{"compound": "hydroxyl-terminated monoclinic HfO₂(1̄11) with 2.3 terminal and 2.3 bridged OH per nm²", "system": "band of the bend of CH bonded to two C (mixed with the C-C stretch of CH bonded to two C; the 5th highest in wavenumber of 9 such; one mode per cell) at the reacting site after the step OH* + aniline → NHPh* + H2O, slab model with a cell area of 1.3 nm²", "method": "r2SCAN+rVV10", "remark": "not checked against measurements; the product may have lower forms", "out-of-plane IR intensity per cell [km/mol]": 0.0}
{"compound": "polar orthorhombic (Pca21) HfO2 with Al on 12.5% of the cation sites and compensating vacancies on 3.12% of the O sites, with the dopants filling adjacent cation planes in turn, normal to the polar phase's c axis", "system": "stress-free, Hf28Al4O62 cell, single domain, axis 1 the long one and 3 along the polarization as counted from fluorite", "method": "r2SCAN+rVV10", "clamped-ion piezoelectric stress constant e33 [C/m²]": 0.49, "internal-relaxation part of the piezoelectric stress coefficient e33 [C/m²]": -1.59, "clamped-ion C33 [GPa]": 456}
{"compound": "gaseous NbCl3", "method": "ωB97M(2)//PBE0-D3(BJ)", "spin-state splitting EBS-singlet − E_triplet [kJ mol⁻¹]": 19.9}
{"compound": "(0001)-oriented hexagonal La₂O₃ with a hydroxyl-terminated surface carrying 10.0 OH sites per nm²", "system": "inhibitor layer of butanethiol (bound by BuSH + OH* → C4H9S* + H2O), surface cell area 1.20 nm², 0.8 molecules nm⁻²", "method": "r2SCAN+rVV10", "remark": "the slab has a lower form", "vdW surface coverage fraction": 0.26, "maximum opening diameter [Å]": 7.4, "mean z_top of the molecules above the surface [Å]": 4.4}
{"compound": "bare NiSi(010), in the setting Pnma, whose b is the shortest axis", "system": "surface Ni atom (bonded to H and 5 Si, and to Si of the adsorbate; 0.2 Å above the adsorbate-free surface's top heavy atom) beside intact adsorbed SiH2(NMe2)2, coverage 0.89 per nm²", "method": "PBEsol ΔSCF on r2SCAN+rVV10 geometries", "remark": "its lab check passed, but had no case like this; the thin slab distorts; the surface is metastable, as it has a lower form", "Ni 2p3/2 core-level shift with respect to the substrate line [eV]": -0.46}
{"compound": "Y-doped InGaZnO₄ (R3m, 25% of Ga sites substituted, 3.1×10²¹ cm⁻³)", "system": "Ga and Zn on separate crystal planes, periodically arranged neutral dopants, cell fixed to the undoped r2SCAN one, spin-orbit interaction omitted", "method": "DFT (r2SCAN)", "remark": "the same calculation in HSE06 missed its lab check", "computed ΔEg on doping (host-like band edges) [eV]": 0.182}
{"compound": "Ta at the coincidence interface of Ru(0001) with Ta-terminated WC-type TaN(0001)", "system": "1.01 nm² of interface per solute atom, surface cell ratio 16:13, relative rotation 13.9°, residual TaN strain 2.2% / 2.2%", "method": "DFT (r2SCAN)", "remark": "this method missed its lab check; an idealized interface, with no sites tried inside the TaN; the host has moments that may be an artifact; the conductor would break within itself first", "effect of solute on work of separation, per solute atom, Rice-Wang (positive = cohesion-enhancing, negative = embrittling), TaN-side fracture surface carrying the solute [eV]": 1.92, "ΔW_sep (solute on the TaN fracture surface) [J/m^2]": 0.30}
{"compound": "a 3-layer stack of WS2 in AbA BcB CbC stacking", "system": "sites lettered from the bottom, anions in capitals", "method": "rev-vdW-DF2 with spin-orbit coupling", "remark": "not checked against measurements", "CBM weight on layer 2 from the bottom [%]": 45, "CBM weight on layer 3 from the bottom [%]": 10}
{"compound": "cubic Al₂Lu", "space_group": "#227", "system": "paired Al and Lu vacancies", "method": "DFT (r2SCAN)", "remark": "this method missed its lab check on diffusion in compounds", "migration barrier [eV]": 0.81, "activation energy for diffusion (formation + migration), stoichiometric crystal at 300 °C [eV]": 4.17}
{"compound": "gas-phase reaction GeCl3(NHMe) → GeHCl3 + HN=CH2", "method": "r2SCAN-D4//PBE0-D3(BJ)", "remark": "not checked against measurements", "one-step activation enthalpy at 298 K [kJ mol⁻¹]": 298.5}
{"compound": "Mg-doped GaN (P63mc, 6.25% of Ga sites substituted, 2.7×10²¹ cm⁻³)", "system": "periodic dopants in the neutral charge state, lattice vectors of the r2SCAN-relaxed undoped host, spin-orbit effects omitted", "method": "HSE06 on r2SCAN geometries", "remark": "not checked against measurements", "minority-spin VB edge shift (doped − undoped), lowest split level [eV]": -0.180, "lowest Ev sublevel spectral weight (minority spin) [%]": 24, "doping-induced valence-band-edge shift ΔEv for the second-lowest split component (minority spin) [eV]": 0.423, "spectral weight of the second-lowest VBM-derived level (minority spin) [%]": 72}
{"compound": "a-InGaZnO₄ model prepared by cooling at 3 K/ps", "system": "O atom (bonded to 1 In and 2 Ga at 1.87 to 2.07 Å), undefected host, quenched structure no. 5", "method": "DFT (r2SCAN)", "remark": "such values missed their lab check; a learned potential made the glass", "C_Q(¹⁷O) [MHz]": 5.24, "ηQ": 0.52}
{"compound": "adsorbed IrI on the Si-terminated (011) facet of IrSi (axes chosen so that b < a < c)", "method": "r2SCAN+rVV10//rev-vdW-DF2", "remark": "the same calculation in rev-vdW-DF2 missed its lab check", "formation energy, ΔE_form, using solid Ir, HI gas and H₂ gas as references [eV]": -0.87}
{"compound": "amorphous indium-gallium oxide (3:1 In:Ga)", "system": "O atom (bonded to 4 In; 3.51 Å from the defect) at interstitial H (charge -1; as a hydroxyl; nearest metals In at 2.6 Å, Ga at 2.6 Å, In at 2.8 Å, In at 2.8 Å and In at 3.1 Å)", "method": "DFT (r2SCAN)", "remark": "such values missed their lab check; a learned potential made the glass; it may ionize in a larger cell; metals trap two of the electrons, and in HSE06 such forms are almost never as stable as charge +1; includes a lasting rearrangement of the glass", "C_Q(¹⁷O) [MHz]": 1.84, "ηQ": 0.78}
{"compound": "Si-I", "system": "Niᵢ–Al_Si center, charge 0, spin 1/2, about Cs symmetry, nucleus: Si with 4 Si at 2.34 to 2.45 Å and 1 Ni at 2.38 Å, 2.38 Å from the atom with the most spin, mean of 2 alike", "method": "DD-PBE0 on HSE06 geometries", "remark": "the isotropic part lacks core polarization", "²⁹Si a_iso [MHz]": 10.3, "axial component b of the ²⁹Si hyperfine tensor (A∥ = a + 2b) [MHz]": 1.21}
{"compound": "gas-phase reaction Mg(OEt)2 + H2O → Mg(OH)(OEt) + EtOH", "method": "CCSD(T)//PBE0-D3(BJ)", "remark": "not checked against measurements", "ΔH(298 K) of reaction [kJ mol⁻¹]": 3.1}
{"compound": "cubic W", "space_group": "#229", "system": "freestanding 1.65-nm-diameter nanowire oriented along the [111] direction, 37 atoms per period", "method": "DFT (r2SCAN)", "density of states at the Fermi level [states/(eV atom)]": 0.608}
{"compound": "an isolated pair of neutral Be and O atoms", "system": "lowest electronic state found, head-on collision, by centre-of-mass energy", "method": "scalar-relativistic MP2", "remark": "not checked against measurements", "r_min(E = 1000 eV) [Å]": 0.1801}
{"compound": "the gas-phase reaction SbI3 + H2O → SbI2(OH) + HI", "method": "transition-state theory on ωB97M-V//PBE0-D3(BJ)", "remark": "not checked against measurements; the barrier from the reactants' complex may be much higher", "log10 k_eff (s⁻¹) per molecule at 100 Pa co-reactant pressure and 200 °C": -4.4, "log10 k_eff (s⁻¹) per molecule at 100 Pa co-reactant pressure and 300 °C": -3.1, "log10 k_eff (s⁻¹) per molecule at 100 Pa co-reactant pressure and 400 °C": -2.2}
{"compound": "the gas-phase dissociation GaMe(O2CH)⁺ → GaMe⁺ + O2CH", "method": "ωB97M-V//ωB97X-D3(BJ)", "remark": "not checked against measurements", "E_diss at 0 K [eV]": 4.30}
{"compound": "cubic ScRh₃C", "space_group": "#221", "system": "r2SCAN-relaxed structure", "method": "DFT-PBEsol", "remark": "its Fermi surface is small, so slight doping could change this greatly", "ρ₀λ figure of merit in the constant-mean-free-path approximation [×10⁻¹⁶ Ω m²]": 158}
{"compound": "Ir_5/RuAl(110) (clean surface)", "system": "best structure from the search, no reaction with the substrate", "method": "DFT-PBEsol", "remark": "the same calculation in r2SCAN+rVV10 missed its lab check; a larger cell may hold a lower, longer shape", "energy released per atom when isolated adatoms aggregate into the cluster (positive if exothermic) [eV]": 0.60, "E_(N−1) + E1 − EN (adsorbed clusters and isolated adatom) [eV]": 0.94, "ΔE per atom relative to bulk metal [eV]": 0.88, "average binding energy per atom of the supported cluster, free-atom reference (positive = bound) [eV]": 7.49, "dissociation energy into adsorbed 3-atom and 2-atom clusters [eV]": 0.86}
{"compound": "bare Ir(111) slab", "system": "reaction SiMe3(NMe2) → SiMe3* + NMe2* (SiMe3(NMe2) = (dimethylamino)trimethylsilane), 1.02 nm² periodic slab model", "method": "optB88-vdW//r2SCAN+rVV10", "remark": "r2SCAN+rVV10 missed its lab check on barriers; a structure isn't fully relaxed", "barrier height measured from the adsorbed state [eV]": 1.12, "energy of the transition state with respect to the separated reactants [eV]": -0.04}
{"compound": "amorphous SiO₂ film surface with an areal OH density of 4.1/nm²", "system": "MoCl5 adsorbed on a full inhibitor layer of (3-aminopropyl)triethoxysilane (bound by APTES + H* → SiC7H18NO2* + C2H6O; 1.4 per nm²), 1.45 nm² periodic slab model", "method": "r2SCAN+rVV10", "remark": "not checked against measurements; one patch of a glass that a learned potential made; the slab has a lower form", "molecular adsorption energy (negative if bound) [eV]": -0.66}